Formula; Space group; System; Functional; Remark; Surface energy [J/m2]
ThCr2Si2-type Ru2BaAs2; I4/mmm, no. 139; (1 0 1) surface, 11.8 Å slab; WC; doubtful: it includes the strain energy of another functional's geometry; 1.4
BiCoTlCl6; P312, no. 149; (11-20) surface, 13.4 Å slab; r2SCAN+rVV10; doubtful: it includes the strain energy of another functional's geometry; 0.2